{"formula": "Cs2MnFe(CN)6", "sg": "Fm-3m", "xc": "r2SCAN meta-GGA", "bulk/shear modulus ratio": 3.89, "longitudinal wave velocity [km/s]": 4.89, "speed of sound (transverse waves) [km/s]": 2.14, "mean sound velocity vm [km/s]": 2.42, "Debye temperature θD [K]": 275, "amorphous limit of the lattice thermal conductivity [W m⁻¹ K⁻¹]": 0.74}